LaYbSe2S [Cmc21] by r²SCAN => Hill-averaged shear modulus G<sub>H</sub> 27.18 GPa, polycrystalline Young's modulus (Hill) 72.13 GPa, mixing energy relative to LaYbS<sub>3</sub> and LaYbSe<sub>3</sub> in the Cmcm structure 23.07 meV/atom, ν<sub>H</sub> 0.327, polycrystalline longitudinal elastic wave velocity v<sub>l</sub> 4.048 km/s, polycrystalline transverse sound velocity 2.054 km/s
InNbO<sub>4</sub> [No. 13] by SevenNet-0 (machine-learned potential) => Hill-averaged shear modulus G<sub>H</sub> 51.55 GPa, polycrystalline Young's modulus (Hill) 139.0 GPa, ν<sub>H</sub> 0.349, polycrystalline longitudinal elastic wave velocity v<sub>l</sub> 6.104 km/s, polycrystalline transverse sound velocity 2.943 km/s, elastic-constant Debye temperature T<sub>D</sub> 422.9 K
Fr<sub>3</sub>KCl<sub>4</sub> [No. 65] by r²SCAN => Hill-averaged shear modulus G<sub>H</sub> 6.34 GPa, polycrystalline Young's modulus (Hill) 16.61 GPa, ν<sub>H</sub> 0.311, polycrystalline longitudinal elastic wave velocity v<sub>l</sub> 2.344 km/s, polycrystalline transverse sound velocity 1.229 km/s, elastic-constant Debye temperature T<sub>D</sub> 117.7 K
Fe<sub>5</sub>Ag<sub>3</sub>PtNi [No. 25] by PET-OMat-S (machine-learned potential) => Hill-averaged shear modulus G<sub>H</sub> 30.98 GPa, polycrystalline Young's modulus (Hill) 85.41 GPa, frequency of the highest optical mode at Γ in the computed cell 249.3 cm⁻¹, ν<sub>H</sub> 0.379, polycrystalline longitudinal elastic wave velocity v<sub>l</sub> 3.957 km/s, polycrystalline transverse sound velocity 1.749 km/s
Co<sub>3</sub>Cu<sub>4</sub> [No. 146] by MACE-MPA-0 (machine-learned potential) => Hill-averaged shear modulus G<sub>H</sub> 67.73 GPa, polycrystalline Young's modulus (Hill) 176.8 GPa, stiffness matrix element C11 265.4 GPa, stiffness matrix element C12 106.4 GPa, stiffness matrix element C13 84.92 GPa, stiffness matrix element C33 280.0 GPa
Sc<sub>2</sub>Mn<sub>2</sub>CSi<sub>2</sub> [No. 139] by PET-OMat-S (machine-learned potential) => Hill-averaged shear modulus G<sub>H</sub> 86.29 GPa, polycrystalline Young's modulus (Hill) 216.1 GPa, stiffness matrix element C11 288.0 GPa, stiffness matrix element C12 114.4 GPa, stiffness matrix element C13 58.83 GPa, stiffness matrix element C33 274.9 GPa
Zr<sub>3</sub>MoV<sub>2</sub>Si<sub>3</sub> [No. 38] by PET-OMat-S (machine-learned potential) => Hill-averaged shear modulus G<sub>H</sub> 80.57 GPa, polycrystalline Young's modulus (Hill) 206.1 GPa, frequency of the highest optical mode at Γ in the computed cell 415.5 cm⁻¹, ν<sub>H</sub> 0.279, polycrystalline longitudinal elastic wave velocity v<sub>l</sub> 6.528 km/s, polycrystalline transverse sound velocity 3.616 km/s
HfSi<sub>2</sub>C<sub>3</sub> [No. 44] by r²SCAN => Hill-averaged shear modulus G<sub>H</sub> 81.55 GPa, polycrystalline Young's modulus (Hill) 214.6 GPa, ν<sub>H</sub> 0.316, polycrystalline longitudinal elastic wave velocity v<sub>l</sub> 6.966 km/s, polycrystalline transverse sound velocity 3.613 km/s, elastic-constant Debye temperature T<sub>D</sub> 526.0 K
Ag2Ge4As5P [P1] by SevenNet-0 (machine-learned potential) => Hill-averaged shear modulus G<sub>H</sub> 10.77 GPa, polycrystalline Young's modulus (Hill) 30.06 GPa, frequency of the highest optical mode at Γ in the computed cell 319.2 cm⁻¹, mixing energy relative to AgGe<sub>2</sub>P<sub>3</sub> and AgGe<sub>2</sub>As<sub>3</sub> in the Cc structure -9.483 meV/atom, ν<sub>H</sub> 0.395, polycrystalline longitudinal elastic wave velocity v<sub>l</sub> 3.435 km/s
Ba<sub>3</sub>La<sub>6</sub>Co<sub>2</sub>Cu [No. 162] by PET-OMat-S (machine-learned potential) => Hill-averaged shear modulus G<sub>H</sub> 6.98 GPa, polycrystalline Young's modulus (Hill) 18.49 GPa, frequency of the highest optical mode at Γ in the computed cell 142.3 cm⁻¹, ν<sub>H</sub> 0.324, polycrystalline longitudinal elastic wave velocity v<sub>l</sub> 2.288 km/s, polycrystalline transverse sound velocity 1.167 km/s
WNi<sub>3</sub> [No. 223] by EAM (force field) => Hill-averaged shear modulus G<sub>H</sub> 28.24 GPa, polycrystalline Young's modulus (Hill) 80.65 GPa, stiffness matrix element C11 348.6 GPa, stiffness matrix element C12 106.2 GPa, stiffness matrix element C44 3.58 GPa, ν<sub>H</sub> 0.428
LiNbFeSn [No. 216] by SevenNet-l3i5+D3(BJ) (machine-learned potential) => Hill-averaged shear modulus G<sub>H</sub> 23.72 GPa, polycrystalline Young's modulus (Hill) 68.35 GPa, stiffness matrix element C11 226.1 GPa, stiffness matrix element C12 174.8 GPa, stiffness matrix element C44 22.51 GPa, ν<sub>H</sub> 0.441
KNa3H4 [Pm-3m] by PBEsol => Hill-averaged shear modulus G<sub>H</sub> 16.34 GPa, polycrystalline Young's modulus (Hill) 38.84 GPa, mixing energy relative to KH and NaH in the Fm-3m structure 44.88 meV/atom, ν<sub>H</sub> 0.189, polycrystalline longitudinal elastic wave velocity v<sub>l</sub> 5.427 km/s, polycrystalline transverse sound velocity 3.362 km/s
In2Al4P5As [P3m1] by LDA => Hill-averaged shear modulus G<sub>H</sub> 39.87 GPa, polycrystalline Young's modulus (Hill) 102.7 GPa, stiffness matrix element C11 138.0 GPa, stiffness matrix element C12 57.20 GPa
Hg3TeSe2 [Cmc21] by Stillinger-Weber (force field) => Hill-averaged shear modulus G<sub>H</sub> 17.11 GPa, polycrystalline Young's modulus (Hill) 45.90 GPa, frequency of the highest optical mode at Γ in the computed cell 213.2 cm⁻¹, ν<sub>H</sub> 0.341, polycrystalline longitudinal elastic wave velocity v<sub>l</sub> 2.940 km/s, polycrystalline transverse sound velocity 1.443 km/s
RhNi<sub>3</sub> [No. 59] by PET-OMat-S (machine-learned potential) => Hill-averaged shear modulus G<sub>H</sub> 79.50 GPa, polycrystalline Young's modulus (Hill) 211.6 GPa, ν<sub>H</sub> 0.331, polycrystalline longitudinal elastic wave velocity v<sub>l</sub> 5.652 km/s, polycrystalline transverse sound velocity 2.842 km/s, elastic-constant Debye temperature T<sub>D</sub> 417.2 K
Lu<sub>2</sub>Zr<sub>2</sub>O<sub>7</sub> pyrochlore by MACE-MPA-0 (machine-learned potential) => Hill-averaged shear modulus G<sub>H</sub> 87.05 GPa, polycrystalline Young's modulus (Hill) 222.3 GPa, stiffness matrix element C11 314.9 GPa, stiffness matrix element C12 91.58 GPa, stiffness matrix element C44 73.64 GPa, frequency of the highest optical mode at Γ in the computed cell 761.5 cm⁻¹
HfTa<sub>2</sub>Rh<sub>3</sub>Zn<sub>6</sub> [No. 35] by PET-MAD-S 1.6 (machine-learned potential) => Hill-averaged shear modulus G<sub>H</sub> 52.62 GPa, polycrystalline Young's modulus (Hill) 139.3 GPa, frequency of the highest optical mode at Γ in the computed cell 212.7 cm⁻¹, mixing energy relative to TaRhZn<sub>2</sub> and HfRhZn<sub>2</sub> in the P4mm structure 12.71 meV/atom, ν<sub>H</sub> 0.324, polycrystalline longitudinal elastic wave velocity v<sub>l</sub> 4.207 km/s
Hf<sub>2</sub>FeCu [No. 123] by PET-OMat-S (machine-learned potential) => Hill-averaged shear modulus G<sub>H</sub> 45.99 GPa, polycrystalline Young's modulus (Hill) 123.9 GPa, stiffness matrix element C11 196.5 GPa, stiffness matrix element C12 94.22 GPa, stiffness matrix element C13 112.3 GPa, stiffness matrix element C33 182.8 GPa
TiNb<sub>2</sub>Mo<sub>6</sub> [No. 162] by SevenNet-0 (machine-learned potential) => Hill-averaged shear modulus G<sub>H</sub> 39.56 GPa, polycrystalline Young's modulus (Hill) 112.2 GPa, stiffness matrix element C11 288.4 GPa, stiffness matrix element C12 213.4 GPa, stiffness matrix element C13 189.5 GPa, stiffness matrix element C33 298.2 GPa
BaAgInP<sub>2</sub> [No. 12] by PET-OMat-S (machine-learned potential) => Hill-averaged shear modulus G<sub>H</sub> 12.51 GPa, polycrystalline Young's modulus (Hill) 34.08 GPa, ν<sub>H</sub> 0.362, polycrystalline longitudinal elastic wave velocity v<sub>l</sub> 3.352 km/s, polycrystalline transverse sound velocity 1.556 km/s, elastic-constant Debye temperature T<sub>D</sub> 173.7 K
HfV<sub>8</sub>Mo<sub>2</sub>W [No. 156] by PET-OMat-S (machine-learned potential) => Hill-averaged shear modulus G<sub>H</sub> 63.15 GPa, polycrystalline Young's modulus (Hill) 170.4 GPa, stiffness matrix element C11 281.9 GPa, stiffness matrix element C12 141.4 GPa, stiffness matrix element C13 147.3 GPa, stiffness matrix element C33 262.5 GPa
Mn<sub>3</sub>Co [No. 225] by PET-OMat-S (machine-learned potential) => Hill-averaged shear modulus G<sub>H</sub> 61.45 GPa, polycrystalline Young's modulus (Hill) 153.2 GPa, stiffness matrix element C11 135.2 GPa, stiffness matrix element C12 83.82 GPa, stiffness matrix element C44 108.7 GPa, ν<sub>H</sub> 0.247
Mg<sub>2</sub>HgZnS<sub>4</sub> [No. 121] by r²SCAN => Hill-averaged shear modulus G<sub>H</sub> 22.07 GPa, polycrystalline Young's modulus (Hill) 59.35 GPa, stiffness matrix element C11 82.28 GPa, stiffness matrix element C12 56.45 GPa, stiffness matrix element C13 54.79 GPa, stiffness matrix element C33 76.92 GPa